Simulation summary

We ran a mean-field microkinetic model on r2SCAN+rVV10//rev-vdW-DF2 (worse than guessing on published processes) on Rh-on-Rh(100) thermal ALD (precursor: Rh(EtCp)(1,3-CHD), reactant: HCOOH) (doses: 10 Pa for 2 s then 100 Pa for 10 s, with 5 s purges, chd: 1,3-cyclohexadiene) (remark: this model missed its lab check; the model has no sink for the precursor's carbon, so any that stays limits growth; no growth of Rh; that may be false, as this functional puts deposition too far uphill) and found that its net Rh growth per cycle at 100 °C is 0.00 atoms/nm².